DFT results

IrO2 (Pa-3, #205), Zn dopant on an Ir site, 1 of 16 replaced
functional: HSE06 hybrid DFT
DOS near EF (about ±0.4 eV): 0.462 states/eV per atom

HfPtAl (P-62c, #190), neutral vacancy on the Pt sublattice (10-fold site), 36 atoms per supercell
functional: HSEsol
DOS near EF (about ±0.4 eV): 0.321 states/eV per atom

Mg2IrCu3 (R-3m, #166), neutral Ir antisite on the Cu site, 24 atoms per supercell
functional: mBEEF
DOS near EF (about ±0.4 eV): 0.466 states/eV per atom

Zr3O (P6322, #182), Br dopant on an O site, 1 of 6 replaced
functional: AM05
DOS near EF (about ±0.4 eV): 0.727 states/eV per atom